Computed values

Within PBE, ordered Sn₀.₂₅Si₀.₂₅Ge₀.₅ in I4̄2d, no. 122 (ε_biax = -3% in the (001) plane) is found to have a harmonic mean of the directional hole effective masses of 0.089 m₀.
tetragonal lithium indium oxide was studied in PBEsol+D3(BJ) (remark: doubtful), where its harmonic mean of the directional hole effective masses equals 1.253 m₀.
Within PBEsol, LuNbO4 in P-4m2 is found to have a harmonic mean of the directional hole effective masses of 1.459 m₀.
Within PBE, GeSn2N4 in Pm (remark: doubtful) is found to have a harmonic mean of the directional hole effective masses of 1.998 m₀.